First-principles data

GdFe2Ge2 [I4/mmm] / r²SCAN, with independent particles / thin-film extinction coefficient (k) at λ = 365 nm 1.95 / real part of the film's complex refractive index at 365 nm 2.70
AlZnSbTe [Pmn21] / r²SCAN with the gap of HSE06, with independent particles / thin-film extinction coefficient (k) at λ = 365 nm 1.39 / real part of the film's complex refractive index at 365 nm 3.93